Computed values

r2SCAN gives HNaO₇P₂Zn (P-1) an rms displacement of H along the a axis at 298 K of 0.138 Å, an RMS atomic displacement (H, b axis, 298 K) of 0.153 Å, a H c-axis RMS displacement at 298 K of 0.136 Å, an rms displacement of P along the a axis at 298 K of 0.073 Å, an RMS atomic displacement (P, b axis, 298 K) of 0.074 Å and a P c-axis RMS displacement at 298 K of 0.080 Å.

r2SCAN+U predicts that CaMg14NiO16 (Pmmm) has an rms displacement of Ca along the a axis at 298 K of 0.051 Å, an RMS atomic displacement (Ca, b axis, 298 K) of 0.059 Å, a Ca c-axis RMS displacement at 298 K of 0.058 Å, an rms displacement of Mg along the a axis at 298 K of 0.067 Å, an RMS atomic displacement (Mg, b axis, 298 K) of 0.065 Å and a Mg c-axis RMS displacement at 298 K of 0.064 Å.

r2SCAN predicts that As₂LaRu₂ (I4/mmm) has a La c-axis RMS displacement at 298 K of 0.097 Å, a √⟨u_⊥c²⟩ of La at 298 K of 0.088 Å, a Ru c-axis RMS displacement at 298 K of 0.156 Å, a √⟨u_⊥c²⟩ of Ru at 298 K of 0.065 Å, an As c-axis RMS displacement at 298 K of 0.105 Å and a √⟨u_⊥c²⟩ of As at 298 K of 0.095 Å.

r2SCAN predicts that K2C2O4 (Pbam) has an rms displacement of O along the a axis at 298 K of 0.120 Å, an RMS atomic displacement (O, b axis, 298 K) of 0.123 Å and an O c-axis RMS displacement at 298 K of 0.197 Å.